DFT results

| Formula | System | Method | Remark | Mean initial-state ΔE$_B$(In 1s) for the 14 sites with In–O coordination number 5 (zero at the mean of all In sites) [eV] | Mean initial-state ΔE$_B$(In 1s) for the 21 sites with In–O coordination number 6 (zero at the mean of all In sites) [eV] |
|---|---|---|---|---|---|
| amorphous oxide with a metal composition of In:Ga:Zn = 3:2:1 | 36 In atoms, non-defective cell, melt-quench realization 8 | r2SCAN | not checked against measurements; a learned potential made the glass | 0.10 | -0.07 |